Within r2SCAN-D4/SMD//B3LYP-D4, the aqueous oxidation of the Si-Ge bond of Si(GeH3)(OH)F-GeH3 (a cluster model of SiGe) by peracetic acid (3 further explicit waters, etchant at 1 mol/L, multistep oxidation) (remark: this method missed its lab check; ωB97M-V's barriers for Ge and SiGe are far above those from measured etch rates) is found to have a maximum Gibbs energy rise from the reactants or any minimum to a later transition state at 25 °C of 35.2 kJ mol⁻¹ and a log10 of the Eyring rate constant per bond (s⁻¹) at 25 °C and 1 M etchant of 6.6.
Within r2SCAN-D4/SMD//B3LYP-D4, H3PO4 attack on a Hf(OH)3-OHf(OH)3 cluster representing HfO2 with Hf–O bond rupture in aqueous medium (2 additional explicit waters, etchant concentration 1 mol L⁻¹, via initial coordination of the entering ligand to the metal, not the lowest route located) (remark: this method missed its lab check; the metal has fewer neighbors than in many solids, so may react far more easily than its film; the metal may hold too few waters; ωB97M-V's barriers on metals are below measured ones; forms with a further bridge, which can be much lower, were left out) is found to have a maximum Gibbs energy rise from the reactants or any minimum to a later transition state at 25 °C of 46.5 kJ mol⁻¹.
Within ωB97M-V/C-PCM//B3LYP-D4, the aqueous cleavage of the Zn-O bond of Zn(OH)(H2O)2-OIn(OH)2(H2O) (a cluster model of an oxide of In, Ga, Zn or Sn, such as IGZO or ITO) by oxalic acid (3 additional explicit water molecules, 1 M etchant, pathway in which the metal first binds the incoming group) (remark: this method missed its lab check; the metal has fewer neighbors than in many solids, so may react far more easily than its film; the metal may hold too few waters; ωB97M-V's barriers on metals are below measured ones; forms with a further bridge, which can be much lower, were left out) is found to have a maximum Gibbs energy rise from the reactants or any minimum to a later transition state at 25 °C of 24.3 kJ mol⁻¹ and a log10 of the Eyring rate constant per bond (s⁻¹) at 25 °C and 1 M etchant of 8.5.
the reaction in which H3PO4 cleaves the Hf–N bond of Hf(OH)3-NHHf(OH)3, a model fragment of an oxidised hafnium nitride surface, in an aqueous medium (3 additional explicit waters, etchant concentration 1 mol L⁻¹, via initial coordination of the entering ligand to the metal, not the lowest route located) was studied in r2SCAN-D4/SMD//B3LYP-D4 (remark: this method missed its lab check; the metal has fewer neighbors than in many solids, so may react far more easily than its film; the metal may hold too few waters; ωB97M-V's barriers on metals are below measured ones; forms with a further bridge, which can be much lower, were left out), where its maximum Gibbs energy rise from the reactants or any minimum to a later transition state at 25 °C equals 72.4 kJ mol⁻¹.
the aqueous Si(OH)3-OSiH3 + HF2⁻ reaction (Si–O cleavage, SiO2 cluster model) (6 additional explicit H₂O, etchant at 1 mol L⁻¹, associative reaction path) was studied in PBE0-D3(BJ)/SMD//B3LYP-D4 (remark: this method missed its lab check), where its maximum Gibbs energy rise from the reactants or any minimum to a later transition state at 25 °C equals 54.6 kJ mol⁻¹ and its log10 of the Eyring rate constant per bond (s⁻¹) at 25 °C and 1 M etchant equals 3.2.
Si–Ge bond cleavage in Si(OH)2F-GeH3 (a cluster model of SiGe) by F⁻ in aqueous solution (3 additional explicit H₂O, etchant at 1 mol L⁻¹, associative reaction path) was studied in ωB97M-V/C-PCM//B3LYP-D4 (remark: this method missed its lab check; ωB97M-V's barriers for Ge and SiGe are far above those from measured etch rates), where its maximum Gibbs energy rise from the reactants or any minimum to a later transition state at 25 °C equals 24.2 kJ mol⁻¹ and its log10 of the Eyring rate constant per bond (s⁻¹) at 25 °C and 1 M etchant equals 8.5.
Within PBE0-D3(BJ)/SMD//B3LYP-D4, the aqueous cleavage of the Ge-O bond of GeF3-OSiH3 (a cluster model of SiGe's oxide) by acid hydrolysis with H3O⁺ (3 further explicit waters, etchant at 1 mol/L, associative path) (remark: this method missed its lab check) is found to have a maximum Gibbs energy rise from the reactants or any minimum to a later transition state at 25 °C of 48.7 kJ mol⁻¹ and a log10 of the Eyring rate constant per bond (s⁻¹) at 25 °C and 1 M etchant of 4.3.
acidic hydrolytic cleavage of the Sc-O bond joining Sc(OH)2(H2O) and OSi(OH)3 by H3O⁺ in aqueous solution, as a cluster model of scandium silicate (with 3 extra water molecules treated explicitly, 1 mol L⁻¹ etchant, via hydrolysis) was studied in ωB97M-V/C-PCM//B3LYP-D4 (remark: this method missed its lab check; the metal has fewer neighbors than in many solids, so may react far more easily than its film; the metal may hold too few waters; ωB97M-V's barriers on metals are below measured ones; forms with a further bridge, which can be much lower, were left out), where its maximum Gibbs energy rise from the reactants or any minimum to a later transition state at 25 °C equals 64.5 kJ mol⁻¹ and its log10 of the Eyring rate constant per bond (s⁻¹) at 25 °C and 1 M etchant equals 1.5.
Within PBE0-D3(BJ)/SMD//B3LYP-D4, the aqueous cleavage of the Ge-Si bond of Ge(SiH3)2(OH)-SiH3 (a cluster model of SiGe) by water (helped by NH3) (3 further explicit waters, etchant at 1 mol/L, an alternative to the lowest path found, direct path with no adduct) (remark: this method missed its lab check; rough, as a constrained structure stands in for a saddle; ωB97M-V's barriers for Ge and SiGe are far above those from measured etch rates) is found to have a maximum Gibbs energy rise from the reactants or any minimum to a later transition state at 25 °C of 119.1 kJ mol⁻¹.
the aqueous ScF2(H2O)-NHSc(OH)2(H2O) + HF2⁻ reaction (Sc–N cleavage, ScN cluster model) (3 additional explicit water molecules, 1 M etchant, pathway in which the metal first binds the incoming group) was studied in ωB97M-V/C-PCM//B3LYP-D4 (remark: this method missed its lab check; the metal has fewer neighbors than in many solids, so may react far more easily than its film; the metal may hold too few waters; ωB97M-V's barriers on metals are below measured ones; forms with a further bridge, which can be much lower, were left out), where its maximum Gibbs energy rise from the reactants or any minimum to a later transition state at 25 °C equals 49.7 kJ mol⁻¹ and its log10 of the Eyring rate constant per bond (s⁻¹) at 25 °C and 1 M etchant equals 4.1.
Within ωB97M-V/C-PCM//B3LYP-D4, aqueous-phase oxidative attack of H2SO5 on the Ge–Ge bond of a GeH(GeH3)2-GeH3 cluster representing germanium (concerted oxidation pathway, 3 extra explicit waters, 1 mol L⁻¹ pre-associated etchant) (remark: this method missed its lab check; B3LYP-D4 and ωB97M-V disagree, so the saddle may be misplaced; probably too high, as this functional overestimates saddles with a long O-O bond; ωB97M-V's barriers for Ge and SiGe are far above those from measured etch rates) is found to have a maximum Gibbs energy rise from the reactants or any minimum to a later transition state at 25 °C of 162.7 kJ mol⁻¹ and a base-10 logarithm of the per-bond Eyring rate in s⁻¹ at 25 °C and a pre-associated etchant concentration of 1 mol L⁻¹ of -15.7.
Within LC-ωPBE-D3(BJ)/SMD//B3LYP-D4, OH⁻(aq) with N(CH3)4⁺(aq) cleaving the Si-Si bond of Si(OH)2-Si on an edge of a ten-atom silicon cluster capped with H modelling a (100) surface (microsolvated by 3 additional H2O, c(preassociated etchant) = 1 mol/L, associative path) (remark: this method missed its lab check) is found to have a maximum Gibbs energy rise from the reactants or any minimum to a later transition state at 25 °C of 57.6 kJ mol⁻¹ and a base-10 logarithm of the per-bond Eyring rate in s⁻¹ at 25 °C and a pre-associated etchant concentration of 1 mol L⁻¹ of 2.7.
the aqueous reaction Sc(OH)2(H2O)-OSi(OH)3 + F⁻ (Sc–O cleavage, Sc silicate cluster model) (3 additional explicit waters, etchant concentration 1 mol L⁻¹, via initial coordination of the entering ligand to the metal, not the lowest route located) was studied in ωB97M-V/C-PCM//B3LYP-D4 (remark: this method missed its lab check; the metal has fewer neighbors than in many solids, so may react far more easily than its film; the metal may hold too few waters; ωB97M-V's barriers on metals are below measured ones; forms with a further bridge, which can be much lower, were left out), where its maximum Gibbs energy rise from the reactants or any minimum to a later transition state at 25 °C equals 56.9 kJ mol⁻¹.
Within ωB97M-V/C-PCM//B3LYP-D4, the aqueous AlF2(H2O)-OAl(OH)2(H2O) + OH⁻ reaction (Al–O cleavage, Al2O3 cluster model) (with 3 extra water molecules treated explicitly, 1 mol L⁻¹ etchant, via hydrolysis) (remark: this method missed its lab check; the metal has fewer neighbors than in many solids, so may react far more easily than its film; the metal may hold too few waters; ωB97M-V's barriers on metals are below measured ones; forms with a further bridge, which can be much lower, were left out) is found to have a maximum Gibbs energy rise from the reactants or any minimum to a later transition state at 25 °C of 15.6 kJ mol⁻¹ and a log10 of the Eyring rate constant per bond (s⁻¹) at 25 °C and 1 M etchant of 10.1.
Within PBE0-D3(BJ)/SMD//B3LYP-D4, the aqueous cleavage of the Si-As bond of SiF3-AsH2 (a cluster model of arsenic-doped silicon) by water (associative route in pure H₂O, 3 explicit waters in addition to the reactants) (remark: this method missed its lab check) is found to have a maximum Gibbs energy rise from the reactants or any minimum to a later transition state at 25 °C of 44.0 kJ mol⁻¹ and a log10 k (Eyring, per bond, k in s⁻¹, 25 °C, pure water) of 5.1.
the reaction in water of the HF2⁻ anion with the silicon nitride model compound Si(NH2)2(OH)-NHSiH3 to break the Si–N bond (1 additional explicit water molecule(s), etchant 1 mol/L, associative pathway) was studied in r2SCAN-D4/SMD//B3LYP-D4 (remark: this method missed its lab check; probably overstates the barrier, as another protonated group would leave first; with so few waters the barrier may be far off; ωB97M-V's Si-N barriers are far below those from measured etch rates), where its maximum Gibbs energy rise from the reactants or any minimum to a later transition state at 25 °C equals 63.8 kJ mol⁻¹ and its log10 of the Eyring rate constant per bond (s⁻¹) at 25 °C and 1 M etchant equals 1.6.